Formula	Space group	Case	Method	Vacuum work function [eV]
Zr6N5O	C2/m	(010) surface, 9.7 Å film	DFT-PBEsol	3.34
BaZnSn	P63/mmc	(11-20) surface, 7.0 Å film	r2SCAN+SOC	3.39
InSn	P-6m2	(11-20) surface, 9.7 Å film	DFT (r2SCAN)	4.06
LaNiCuGa	R3m	(11-20)-oriented surface, 4.2-Å-thick slab	MS-B86bl	3.59